Calculated properties

At the ωB97M-V//r2SCAN+rVV10 level, the reaction PH3(g) + H* → PH2* + H2(g) (exchange with a surface group; the two bonds swap partners) at a surface Si atom at a step's edge on H-terminated Si(001)-(2×1) with nonrebonded SB steps (4.73 nm² cell) (remark: not checked against measurements) shows an E_ads before reaction (negative = bound) of -0.27 eV, a ΔE_rxn from the separated reactants to the separated products of -0.06 eV, an energy change from separated reactants to products still adsorbed on the surface of -0.12 eV and a desorption energy of the gaseous product of 0.06 eV.
At the HSE06-D3(BJ)//r2SCAN+rVV10 with a ωB97M-V cluster correction level, the etch step (*O)2Si(CH3)2 + HCl(g) → (*O)SiCl(CH3)2 + *OH (HCl breaking the Si-O back bond) on a-SiO2 with Si-CH3 species at an areal density of 4.1 nm⁻² (at the Si that starts bonded to O at 1.64, O at 1.65, C at 1.84 and C at 1.85 Å, whose 1.65 Å bond breaks, 1.45 nm² cell) (remark: not checked against measurements; one patch of a glass that a learned potential made; one site of one small amorphous model) shows an adsorption energy E_ads before reaction (negative = exothermic) of -0.30 eV.